MgY4Ag5 (space group P4/mmm), neutral Ag interstitial, 40-atom cell; PBEsol; density of states N(E) averaged over approximately EF ± 0.4 eV: 0.692 states/eV per atom
In₂Al₂N₃P (space group #156); r2SCAN; unit-cell parameter a: 3.425 Å; c-axis length: 11.68 Å